First-principles data

[HSE06] HfZrO4 [P21], Er on Hf's site, an ordered alloy (remark: not checked against measurements): maximum stable charge state, q_max = 1 e, minimum stable charge state = -1 e
[HSE06] Al7 N8 Sc1 [Cm, #8], Ce-for-Al substitution, atomically ordered alloy, substitution at the 2a Wyckoff site, 4 neighbouring N atoms, average site–N distance 1.91 Å (remark: a further charge may be stable; not checked against measurements): maximum stable charge state, q_max = 1 e, minimum stable charge state = -1 e
[r2SCAN with HSE06 band edges] MgZn3Se4 [P-43m], Sn on Mg's site, an ordered alloy (remark: a further charge may be stable): maximum stable charge state, q_max = 2 e, minimum stable charge state = 0.00 e
[HSE06] zinc blende ZnS, Ti-for-Zn substitution (remark: this method missed its lab check): maximum stable charge state, q_max = 2 e, minimum stable charge state = 0.00 e